Simulation summary

crystal & space group & case & theory & remark & result \\
\hline
w-ZnO with a 180° domain wall on (10$\bar{1}$0) & - & the zigzag inversion boundary IDB*, at -4% biaxial strain across the polar axis & r2SCAN+rVV10 & not checked against measurements; small changes of the gap are unreliable & calculated bandgap energy (of a single domain, on the supercell's k-mesh) 1.15 eV; calculated bandgap energy (with the walls, on the supercell's k-mesh) 1.13 eV; valence band maximum relative to that of a single domain 0.07 eV; CBM relative to the single-domain CBM 0.05 eV \\
P on the Co site at the Σ11 (113)[1$\bar{1}$0] symmetric tilt grain boundary in fluorite CoSi$_{2}$ & - & one solute atom per 0.94 nm² & DFT-r2SCAN & not checked against measurements; the host has moments that may be an artifact; the fracture surfaces are metastable & solute-induced change in the work of separation per solute atom in the Rice-Wang model, solute staying where cleavage leaves it (negative = embrittling) -0.65 eV; work of separation with solute minus that without, per area (solute not moved to another surface site after cleavage) -0.11 J/m^2; E$_{seg}$^FS (substitutional in bulk CoSi$_{2}$ → as-cleaved surface site, negative = bound) -0.95 eV \\
4H-silicon carbide & P6$_{3}$mc & $\mathrm{W_{Si}}$ center, 4H polytype, charge +1, spin 1/2, on the quasi-cubic site of Si, about Cs symmetry, nucleus: Si with 4 C at 1.87 to 1.90 Å, 3.14 Å from the atom with the most spin, mean of 2 alike & DFT-HSE06 & the isotropic part lacks core polarization & isotropic hyperfine interaction with the ²⁹Si nucleus -16.6 MHz; anisotropic ²⁹Si hyperfine constant b (A∥ = a + 2b) -1.33 MHz \\
α-Al2O3 & R-3c & Nb on Al's site & DFT-HSE06 & - & photoluminescence linewidth at 300 K for recombination of a conduction-band electron with the defect in charge state +2 0.84 eV \\
gas-phase reaction InI3 + NH3 → InI2(NH2) + HI & - & - & ωB97M-V//PBE0-D3(BJ) & not checked against measurements & reaction enthalpy at 298 K 122.0 kJ mol⁻¹; reaction Gibbs energy, Δ$_{r}$G, at T = 298 K and p = 1 bar 117 kJ mol⁻¹; reaction Gibbs energy, Δ$_{r}$G, at T = 500 K and p = 1 bar 112 kJ mol⁻¹; reaction Gibbs energy, Δ$_{r}$G, at T = 700 K and p = 1 bar 106 kJ mol⁻¹ \\
F-atom loss on electron ionization of gaseous CHF$_{2}$Br (products: CHFBr⁺ + F + 2 e⁻) & - & - & PBE0-D3(BJ)//ωB97X-D3(BJ) & - & thermochemical threshold E$_{th}$(0 K) 13.28 eV \\
amorphous InGaZnO_x (In/Ga/Zn molar ratio 3/1/2) & - & Zn atom (bonded to 4 O at 1.97 to 2.07 Å), defect-free, quenched sample 4 & LAK on r2SCAN geometries & such values missed their lab check; a learned potential made the glass & ⁶⁷Zn NQCC (C_Q) 28.2 MHz \\
CHOH on Ru(0001) with 3.9 preadsorbed O atoms per nm² & - & 1.02 nm² cell & RPBE//rev-vdW-DF2 & the same calculation in rev-vdW-DF2 missed its lab check on clean surfaces; an adsorbed state may be short-lived & change in adsorption energy relative to the clean surface (positive = weaker binding) 0.03 eV \\
zinc-blende gallium phosphide & - & $\mathrm{Co_{Ga}}$ center, charge -1, 3 unpaired electrons & DFT-r2SCAN & - & Co-P bond length (4 nearest P atoms) 2.28 Å; radial force constant k$_{r}$ between Co and each of its 4 nearest P neighbours 5.8 eV/Å² \\
C$_{6}$H$_{6}$ on Mo(110) with 8.0 preadsorbed O atoms per nm² & - & 1.12 nm² cell & rev-vdW-DF2 & this method missed its lab check on clean surfaces; the layer rearranges into a higher form than its reference, and a lower one may exist & adsorption energy E$_{ads}$ (negative = bound) -1.78 eV; change in adsorption energy relative to the clean surface (positive = weaker binding) 0.74 eV \\
monoclinic hafnium oxide & - & ($\mathrm{Si_{Hf}}$ + $\mathrm{Cu_{i}}$) complex, charge -1, C1 symmetry, atom: the defect's Si, with 3 O and 1 Cu as neighbours & DFT-r2SCAN & - & highest single-atom vibrational wavenumber with all other atoms frozen 596 cm-1; single-atom vibrational frequency along the axis of intermediate stiffness with all other atoms frozen 517 cm-1; lowest vibrational wavenumber from the single-atom partial Hessian (all other atoms frozen) 465 cm-1 \\
monoclinic gallium oxide & - & $\mathrm{N_{i}}$ center, charge +3, atom: O with 1 N at 1.39 Å and 1 Ga at 1.96 Å, 1.4 Å from the defect & r2SCAN ΔSCF & such values missed their lab check; metastable, as the same atoms form a lower defect & O 1s BE shift referenced to the same crystallographic site in the pristine host 3.62 eV; ΔE$_{B}$(O 1s) relative to the perfect-crystal O site average 3.40 eV; initial-state contribution to the O 1s core-level shift relative to the same site in the perfect crystal 3.64 eV; ΔE$_{B}$(O 1s) due to final-state effects (vs. the same site in the pristine host) -0.02 eV \\